First-principles data

Calculations on BiSrNa3O5 in #2 with r2SCAN yield a computed lowest direct bandgap of 1.87 eV.

With r2SCAN, we obtain for FeNaAs in #129 a computed lowest direct bandgap of 0.63 eV.

With PBE0, we obtain for ZrPtSn in F-43m a computed lowest direct bandgap of 2.83 eV and a volumetric mass density of 10.47 g/cm^3.

With HSE06, we obtain for PdTeBr8 in #12 a computed lowest direct bandgap of 1.57 eV.